Computed values

Task: estimate the B3LYP-D4/C-PCM result for the first TS in the Si-Ge bond-breaking reaction of HF2⁻(aq) with the SiGe model cluster SiF3-GeH3 (3 further explicit waters, etchant at 1 mol/L, associative path; at this point: Si-F forms).
Answer: Si(central)–Ge(leaving) bond length 2.370 angstrom, imaginary frequency magnitude 56 cm⁻¹, forming Si–F bond distance 2.372 angstrom and angle between the incoming and leaving groups at the reaction center 77 deg

Task: estimate the B3LYP-D4/C-PCM result for the reaction intermediate for cleavage of the Si–Ge bond in Si(GeH3)(OH)2-GeH3 (SiGe cluster model) by HCl in aqueous solution (3 further explicit waters, etchant at 1 mol/L, its parts already together, direct path with no adduct; at this point: with the bond broken and a new group on the center).
Answer: Si(central)–Ge(leaving) bond length 4.546 angstrom, new-bond length d(Si–Cl) 2.102 angstrom and angle θ between the newly formed bond and the bond to the leaving group (LG) 67 deg

Task: estimate the B3LYP-D4/C-PCM result for the second transition state in the aqueous oxidation of the Si-Ge bond of SiH3-GeH3 (a cluster model of SiGe) by H2O2 (3 further explicit waters, etchant at 1 mol/L, multistep oxidation; at this point: Ge-O forms, Si-Ge breaks, O-O breaks and H transfer).
Answer: Si(central)–Ge(leaving) bond length 2.505 angstrom and imaginary frequency magnitude 540 cm⁻¹